DFT results

We ran r²SCAN+rVV10 on an isolated Sb solute atom in orthorhombic PdSe2 (Pbca, #61) (remark: it replaces Se; with a chemical potential of -0.19 eV for the replaced atom) and found that its impurity solution energy relative to its pure element is -0.07 eV.

We ran r²SCAN with HSE06 band edges on Mg_{In} in indium molybdenum oxide (In6MoO12) (R-3, #148) and found that its number of unpaired electrons (q = +1) is 0.00, its number of unpaired electrons (q = 0) is 1 and its number of unpaired electrons (q = -1) is 0.00.

We ran DFT-HSE06 on N on S's site in SrSc2S4 (Pnma) (site 4c at 0.09 0.25 0.57) and found that its (+1/+2) CTL above the VBM is 0.40 eV, its (+1/+2) CTL below the CBM is 1.93 eV, its (−1/+1) CTL above the VBM is 0.48 eV and its (−1/+1) CTL below the CBM is 1.85 eV.

When 6H-BaFeO3 (P63/mmc, #194) is calculated with r²SCAN+U, the E_form is -2.2 eV/atom.

When Dy_{Zn} in zinc beryllium selenide (Zn3BeSe4) (I-42m, #121) (Wyckoff position 2a (0, 0, 0)) is calculated with r²SCAN with HSE06 band edges (remark: further charges may be stable; 4f levels left out), the (−1/+1) CTL above the VBM is 2.77 eV and the (−1/+1) CTL below the CBM is 0.20 eV.

When Al_{Mg} in Mg3TeO6 (R-3, #148) is calculated with r²SCAN with HSE06 band edges (remark: further charges may be stable), the number of unpaired electrons (q = +1) is 0.00 and the number of unpaired electrons (q = 0) is 1.

We ran DFT-HSE06 on Ge_{P} in barium tin phosphide (Ba3Sn2P4) (P21/c, #14) (crystallographic site 4e, x/a = 0.47, y/b = 0.07, z/c = 0.28) and found that its (0/+1) CTL above the VBM is 0.06 eV, its (0/+1) CTL below the CBM is 1.28 eV, its (−1/0) CTL above the VBM is 0.59 eV and its (−1/0) CTL below the CBM is 0.75 eV.

When the (C_{i} + Sn_{C}) complex in C (Fd-3m, #227) is calculated with DFT-HSE06 (remark: Sn_C–C_i(-1) may not be converged; Sn_C–C_i(-2) may not be converged), the (−2/−1) CTL above the VBM is 5.15 eV and the (−2/−1) CTL below the CBM is 0.16 eV.

We ran r²SCAN with HSE06 band edges on H_{i} in lithium titanium oxide (Li2Ti6O13) (C2/m, #12) and found that its full width at half maximum of the emission band at room temperature for hole capture at charge 0 is 0.63 eV.

We ran DFT-r2SCAN on the (O_{As} + In_{Ga}) complex in gallium arsenide (GaAs) (remark: the host may rearrange around O_As(-1)) and found that its pair binding energy (energy released on pairing) for In_{Ga}^× + O_{As}′ ⇌ (In_{Ga}-O_{As})′ is 0.58 eV.

When Zr on Ac's site in Rb3Ac2BiS6 (C2/m) is calculated with r²SCAN+rVV10 with HSE06 band edges (remark: further charges may be stable), the (0/+1) CTL above the VBM is 2.95 eV, the (0/+1) CTL below the CBM is 0.81 eV, the (−2/0) CTL above the VBM is 2.99 eV, the (−2/0) CTL below the CBM is 0.77 eV, the (−3/−2) CTL above the VBM is 3.20 eV and the (−3/−2) CTL below the CBM is 0.56 eV.

We ran DFT-r2SCAN on the (110) surface of intermetallic Pr5Ni6In11 (Cmmm, #65) (terminated by half a layer of In over Pr and Ni) and found that its vacuum work function is 3.4 eV.

We ran DFT-r2SCAN on the (Ti_{Ga} + Ca_{Ga}) complex in beta-Ga2O3 (C2/m, #12) (remark: at or just beyond a band edge in HSE06) and found that its (−1/0) CTL above the VBM is 3.66 eV.

When Eu_{Hf} in cotunnite HfO2 (Pnma, #62) (at the allowed chemical potentials that minimize its formation energy) is calculated with r²SCAN with HSE06 band edges, the midgap formation energy is 0.96 eV.

We ran r²SCAN+rVV10 with HSE06 band edges on V_{As} in CdAlAsSe (R3m, #160) (remark: further charges may be stable) and found that its ZPL for capture of a valence-band hole (initial charge state 0) is 1.13 eV, its Franck-Condon shift d_FC for capture of a hole by a center of charge 0 is 0.55 eV, its ⟨ħω⟩ (h⁺ capture, initial q = 0) is 21 meV, its classical barrier for nonradiative hole capture in charge state 0 is 0.15 eV, its peak photon energy emitted if hole capture by the 0 charge state is radiative is 0.58 eV and its full width at half maximum of the emission band at room temperature for hole capture at charge 0 is 0.41 eV.

When Sb on La's site in Ba2LaSbO6 (R-3) is calculated with r²SCAN with HSE06 band edges, the zero-phonon line (ZPL) for electron capture at q = +1 is 3.38 eV, the Franck–Condon relaxation energy on electron trapping by the +1 charge state is 0.94 eV, the mean energy of the phonons coupled to electron capture by a center of charge +1 is 63 meV, the HR factor S, lower limit (e⁻ capture, charge state +1) is 14.9, the classical nonradiative multiphonon (NMP) barrier for electron capture in charge state +1 is 1.58 eV and the emission peak energy for radiative electron capture in charge state +1 is 2.44 eV.

When the (Sc_{Si} + Be_{Si}) complex in 4H-SiC (P63mc, #186) is calculated with DFT-r2SCAN (remark: Be_Si–Sc_Si can rearrange into a lower defect), the (−1/0) CTL above the VBM is 0.11 eV, the (−2/−1) CTL above the VBM is 0.77 eV and the (−3/−2) CTL above the VBM is 1.73 eV.

We ran DFT-r2SCAN on the (010) surface of open-framework Si (Si24) (Cmcm, #63) (terminated by Si over Si and, on the other side, terminated by Si over Si and Si) and found that its mean surface energy γ is 1.49 J/m2 and its mean direction-averaged surface stress (tensile positive) is 0.1 N/m. In the lab, Si (Fd-3m) shows a surface energy of 1.23 J/m² ({111} implied).

We ran CCSD(T) embedded in RPA+ on B migration by the interstitial mechanism in TiO2 (anatase, charge +3) (remark: this method missed its lab check) and found that its energy barrier for migration in three dimensions is 1.35 eV.

We ran r²SCAN+rVV10 on the (20-1) surface of chromium tantalum selenide (CrTa2Se6) (C2/m, #12) (terminated by 3 Se over CrTa2) and found that its surface relaxation Δz of the outer Se atoms (relative to the slab center, outward positive) is 0.00 Å.

When the (0001) surface of BaCo2(PO4)2 (R-3, #148) (terminated by Co over 3 O) is calculated with r²SCAN+U, the direction-averaged surface stress (tensile positive) is -1.3 N/m.

We ran r²SCAN with HSE06 band edges on Mg on Y's site in YSc3O6 (P21/m) and found that its number of unpaired electrons (q = +1) is 0.00, its number of unpaired electrons (q = 0) is 1 and its number of unpaired electrons (q = -1) is 0.00.

We ran DFT-r2SCAN on the (110) surface of RuAl6 (Cmcm) (ending in Al over 2 Al) and found that its surface relaxation Δz of the outer Al atoms (relative to the slab center, outward positive) is -0.14 Å.

We ran r²SCAN+rVV10 on a statistically disordered mixed crystal of W0.75Cr0.25Te2 (P63/mmc, #194) and found that its ⟨d_NN(W–Te)⟩ is 2.73 Å and its ⟨d_NN(Cr–Te)⟩ is 2.69 Å.

When the (101) surface of LaZnPO (P4/nmm, #129) (terminated by P over ZnO, from the bulk band edges) is calculated with DFT-HSE06, the E_vac − E_CBM is 3.6 eV.

We ran r²SCAN+rVV10 on GdHCl2 (P63/mmc, #194) and found that its single-layer thickness (outermost atoms, center to center) is 3.52 Å, its monolayer strain on release from the crystal is 0.0 %, its d_interlayer (bulk) is 6.46 Å and its shortest interlayer contact is 3.67 Å.

We ran r²SCAN+rVV10 with HSE06 band edges on I_{Se} in Mg2P2Se6 (R-3, #148) and found that its ZPL for capture of a valence-band hole (initial charge state 0) is 1.55 eV, its Franck-Condon shift d_FC for capture of a hole by a center of charge 0 is 0.58 eV, its ⟨ħω⟩ (h⁺ capture, initial q = 0) is 18 meV, its Huang–Rhys factor S (lower bound, hole capture, q = 0) is 32.2, its classical barrier for nonradiative hole capture in charge state 0 is 0.41 eV and its peak photon energy emitted if hole capture by the 0 charge state is radiative is 0.98 eV.

When vanadium substituting for zinc in YZnPO (R-3m, #166) is calculated with r²SCAN with HSE06 band edges, the (−2/−1) CTL above the VBM is 1.80 eV and the (−2/−1) CTL below the CBM is 0.24 eV.

When the (101) surface of platinum gallium phosphide (Pt5GaP) (P4/mmm, #123) (terminated by half a layer of Pt over Pt and Pt) is calculated with DFT-r2SCAN, the direction-averaged surface stress (tensile positive) is 1.2 N/m.

When Mg_{Al} in aluminum vanadium oxide (AlVO4) (I-4, #82) is calculated with DD-RSH-CAM (remark: further charges may be stable), the (−1/0) CTL above the VBM is 3.27 eV and the (−1/0) CTL below the CBM is 5.06 eV.

When Sb_{Sn} in tin telluride (SnTe) (Pnma, #62) (at the allowed chemical potentials that minimize its formation energy) is calculated with r²SCAN+rVV10 with HSE06 band edges, the midgap formation energy is 0.35 eV.

When the (100) surface of lacunar spinel AlV4S8 (F-43m, #216) (terminated by 4 S over 2 V) is calculated with DFT-r2SCAN, the direction-averaged surface stress (tensile positive) is 1.2 N/m.